* Ti2TaSb [P4/mmm]: MACE-MPA-0 (machine-learned potential) ΔE_f -0.30 eV atom⁻¹